Computed values

Crystal	Space group	Theory	Result
Ca2O6SbSr	P1	r2SCAN	energy offset ΔE to the next same-spin valence band 0.01 eV
As2PSc3	P-3m1	r2SCAN	average volume per atom 19.9 Å³ per atom
Pd2Cu5Si	Pbam	r2SCAN	real part of the dielectric function at 633 nm -9.8; imaginary part of the relative permittivity at 633 nm 13
La8NiSn2	C2/m	r2SCAN	plasma frequency 1.93 eV; Fermi velocity vF (rms) 2.37 ×10⁵ m/s; ρ0 × λ 34.0 ×10⁻¹⁶ Ω m²; smallest principal plasma frequency 1.48 eV; plasma frequency along the direction where it is highest 2.28 eV; figure of merit ρλ along the optimal transport axis 26.0 ×10⁻¹⁶ Ω m²
C14H16BrNO4	P21	r²SCAN+rVV10	size of the Br NMR quadrupolar coupling CQ 547 MHz; position of the highest-frequency peak in the bromine NQR spectrum 274 MHz
BrLuS	Pmmn	r²SCAN+rVV10	K0 28 GPa
La3Se6Y	R-3	HSE06	calculated VBM–CBM gap 3.20 eV
CdCl9K3Mg2	P-3m1	r²SCAN+rVV10 shifted to the HSE06 gap	ordinary refractive index at 589 nm 1.70; index of refraction for c-polarized light (589 nm) 1.71
CeK2S6Sb2	C2/m	HSE06	calculated lowest direct bandgap 1.54 eV; calculated energy gap including spin-orbit interaction 1.35 eV; calculated direct gap Eg,dir with spin-orbit coupling included 1.39 eV
BaFSnTe2	P4/nmm	r²SCAN+rVV10	minimum barium–fluorine bond distance d_min 2.66 Å; minimum tin–tellurium bond distance d_min 2.81 Å
Ni6P5Sc2	I4/mmm	r2SCAN	volume-normalised absorption cross-section of a small spherical particle in water over 400–700 nm 17 μm²/μm³; volume-normalised absorption cross-section of a small spherical particle in water over 700–1350 nm 7.0 μm²/μm³
Al2NbV	P4/mmm	r2SCAN	volume-normalised absorption cross-section of a small spherical particle in water over 400–700 nm 16 μm²/μm³; volume-normalised absorption cross-section of a small spherical particle in water over 700–1350 nm 4.1 μm²/μm³